{"formula": "Y3Sc", "sg": "P-6m2, #187", "xc": "r²SCAN", "net spin moment [μ_B/atom]": 0.68}
{"formula": "NbFeAl2", "sg": "P4/mmm, #123", "xc": "r²SCAN", "net spin moment [μ_B/atom]": 0.00}
{"formula": "NbNi2Rh6", "sg": "C2/m", "xc": "r²SCAN", "net spin moment [μ_B/atom]": 0.22}
{"formula": "Fe2GeO5", "sg": "Cmcm, #63", "xc": "r²SCAN+U", "net spin moment [μ_B/atom]": 0.00}
{"formula": "BaFe4O7", "sg": "P63/m, #176", "xc": "r²SCAN+U", "net spin moment [μ_B/atom]": 0.00}
{"formula": "CsUSe3", "sg": "Pm-3m, #221", "xc": "r²SCAN+rVV10", "net spin moment [μ_B/atom]": 0.00}
{"formula": "HfZrMnCu", "sg": "F-43m, #216", "xc": "r²SCAN", "net spin moment [μ_B/atom]": 0.00}
{"formula": "K3NpO4(O2)2", "sg": "P21/c, #14", "xc": "r²SCAN", "net spin moment [μ_B/atom]": 0.00}
{"formula": "Np(BF4)3", "sg": "P63/m, #176", "xc": "r²SCAN+U", "net spin moment [μ_B/atom]": 0.25}
{"formula": "Sc2Sn", "sg": "Cmcm, #63", "xc": "r²SCAN", "net spin moment [μ_B/atom]": 0.08}
{"formula": "ZnMnAs2O7", "sg": "P21/c, #14", "xc": "r²SCAN+U", "net spin moment [μ_B/atom]": 0.00}
{"formula": "MnAg3Au6", "sg": "P-1, #2", "xc": "r²SCAN", "net spin moment [μ_B/atom]": 0.00}
{"formula": "La2Mn2Se5", "sg": "Ima2, #46", "xc": "r²SCAN+rVV10", "net spin moment [μ_B/atom]": 0.00}
{"formula": "Ti6Rh2Al", "sg": "C2/m, #12", "xc": "r²SCAN", "net spin moment [μ_B/atom]": 0.27}
{"formula": "MnIr8", "sg": "I4/mmm", "xc": "r²SCAN", "net spin moment [μ_B/atom]": 0.13}
{"formula": "Cs2PuBr6", "sg": "Fm-3m, #225", "xc": "r²SCAN+U", "net spin moment [μ_B/atom]": 0.00}